Simulation summary

Calculations on AgTi<sub>4</sub>(PO<sub>4</sub>)<sub>6</sub> (P-1, triclinic) with r²SCAN yield a nearest neighbours (P–O) of 1.51 Å, a nearest neighbours (Ti–O) of 1.86 Å and a nearest neighbours (Ag–O) of 2.26 Å.
With r2SCAN+U, we obtain for CoFe<sub>2</sub>PaO<sub>6</sub> (Pc, monoclinic) a sizes of spin moments (with spin-orbit coupling, Co) of 2.57 μB and a net spin moment (with spin-orbit coupling) of 2.00 μB per formula unit.
With r²SCAN, we obtain for PtF<sub>4</sub> (P2<sub>1</sub>2<sub>1</sub>2<sub>1</sub>, orthorhombic) a mean Bader charge (Pt) of 2.05 e and a mean Bader charge (F) of -0.51 e.
Calculations on Sr<sub>2</sub>PtSn (P2<sub>1</sub>/m, monoclinic) with r²SCAN yield an interband ε2 (0.5 eV) of 16, an interband ε2 (0.75 eV) of 15, an interband ε2 (1 eV) of 14, an interband ε2 (1.25 eV) of 29, an interband ε2 (1.5 eV) of 18 and an interband ε2 (2 eV) of 10.